Task: estimate the HSE06 ΔSCF on r²SCAN+rVV10 geometries result for a C atom (in C4H10AlO; bonded to H, O and 2 C) of reacted AlMe2(OiPr) (split into C4H10AlO (on Hf and O) and CH3 (on Hf)) on bare monoclinic HfO2(001) (coverage 0.95 per nm²) (remark: not checked against measurements; the surface is metastable, as it has a lower form; other products may be lower).
Answer: C 1s binding energy shift relative to C bonded to H, O and 2 C in gas-phase AlMe2(OiPr) 0.10 eV

Q: What does r²SCAN ΔSCF give for C on Al's site next to Ca on Al's site in α-Al2O3 (R-3c) (charge 0, atom: C with 3 O at 1.25 to 1.33 Å and 1 Ca at 2.99 Å, part of the defect) (remark: such values missed their lab check; less sure, as charge may have moved towards the hole)?
A: The ΔE_B(C 1s) relative to C_Al (q = +1) is -0.51 eV and the core-hole screening contribution to the C 1s binding-energy shift with respect to substitutional C_Al with charge +1 is 0.06 eV.